First-principles data

With r²SCAN, we obtain for the (100) surface of Fe4Pt4Ni in I4/mmm (8.1 Å film) a γ_surf of 2.29 J/m^2.

With GGA-PBEsol, we obtain for the Sr₂TeBr₂ (112̄0) surface in P3̄m1, no. 164 (film 7.1 angstroms in thickness) a γ_surf of 0.46 J/m^2.

Calculations on Ba₂Ta₂O₇ in C2/m, no. 12 with GGA-PBEsol yield a min. optical phonon freq. at Γ (imag. as negative) of 57.52 1/cm.

With GAM, we obtain for the LaAg₂Al₂ (100) surface in P4/nmm, no. 129 (film 8.8 angstroms in thickness) (remark: doubtful: it includes the strain energy of another functional's geometry) a γ_surf of 1.03 J/m^2.